formula, space group, case, functional, magnetization M [μ_B/atom]
MoW2VS8, P-6m2, fixed NbW2MoS8 cell, rVV10, 0.1